With DFT-r2SCAN, we obtain for the Pt-Au-Zn compound Pt2AuZn (No. 123) an imaginary part of the interband dielectric function at 0.5 eV of 30, an imaginary part of the interband dielectric function at 0.75 eV of 21, an imaginary part of the interband dielectric function at 1 eV of 18, an imaginary part of the interband dielectric function at 1.25 eV of 15, an imaginary part of the interband dielectric function at 1.5 eV of 13 and an imaginary part of the interband dielectric function at 2 eV of 17.